First-principles data

| Crystal | Space group | Case | Method | Remark | Result |
|---|---|---|---|---|---|
| zirconium nitride | Fm-3m | bismuth dopant on a nitrogen site | RPBE on r2SCAN geometries | not checked against measurements | heat of solution of bismuth (references: bulk Bi, N₂) 10.50 eV |
| isolated W atom dissolved in bond-switching-generated amorphous SiO₂ of standard density | - | charge state +3, EF at midgap, averaged over the lowest-energy site of each cell | HSE06 on r2SCAN geometries | not checked against measurements; the glass is a bond-switching model | solution energy relative to an isolated W atom 1.08 eV |
| Nb₄N₃ | I4/mmm | tin dopant on a niobium site, lowest-energy inequivalent site | RPBE on r2SCAN geometries | not checked against measurements | defect formation energy of dissolved Sn, chemical potentials fixed by bulk Sn and bulk Nb 4.19 eV |
| niobium trialuminide | I4/mmm | manganese dopant on an aluminum site, lowest-energy inequivalent site | RPBE on r2SCAN geometries | not checked against measurements | defect formation energy of dissolved Mn, chemical potentials fixed by bulk Mn and bulk Al 0.83 eV |
| Rh_i in amorphous Y₂Si₂O₇ | - | charge state -1, EF at midgap, averaged over the lowest-energy site of each cell | r2SCAN+rVV10 on r2SCAN geometries | not checked against measurements; a learned potential made the glass | E_sol (ref. bulk Rh) 3.18 eV; solution energy relative to an isolated Rh atom -2.61 eV |
| tantalum | Im-3m | interstitial iron atom | PBEsol on r2SCAN geometries | not checked against measurements | dissolution energy of Fe, referenced to bulk Fe 2.80 eV |
| extra Co atom in amorphous SiOₓ with x = 1.75 | - | charge state q = 0, lowest-energy site per supercell, averaged over supercells | DD-PBE0 on r2SCAN geometries | not checked against measurements; the glass is a bond-switching model | solution energy relative to an isolated Co atom 0.56 eV |
| tungsten | Pm-3n | interstitial iodine atom, lowest-energy site, I coordinated by 9 W, host W displaced off-lattice, I referenced to HI with H₂ as by-product | RPBE on rescaled r2SCAN geometries | not checked against measurements; the small cell strains the interstitial, raising its energy | E_sol (no ZPE) 11.74 eV; E_sol incl. r2SCAN ZPE 11.77 eV |